Calculated properties

Formula; Symmetry; Method; Conduction-band effective mass [m₀]
C15H11BrF3NO2S; #4; r2SCAN+rVV10; 4.90
Zr2ON2; #1; r2SCAN meta-GGA; 0.68
FeI2Br; #44; r2SCAN+U+rVV10; 1.50
Cs2La4Cu4S9; #12; r2SCAN+rVV10; 0.90
Rb2SrCdP2; Pmc21; r2SCAN+rVV10; 0.21
Rb2SnTe5; #140; r2SCAN+rVV10; 0.45
RuAsSe; P21; r2SCAN meta-GGA; 1.10
CsTlSeO3; #164; r2SCAN meta-GGA; 0.55
In4SiS4; #9; r2SCAN+rVV10; 0.87
β-tellurium trioxide; -; r2SCAN meta-GGA; 0.56
Rb2InCrBr6; #225; r2SCAN+U+rVV10; 1.40
C3H10N10O; #2; r2SCAN+rVV10; 5.30
MnAs4S7; #12; r2SCAN+rVV10; 0.27
Li2B12H12; #14; r2SCAN meta-GGA; 0.54
CsIn3F10; #51; r2SCAN meta-GGA; 0.48
Sr2CuFeO3S; P4/nmm; HSE06 hybrid DFT; 21.00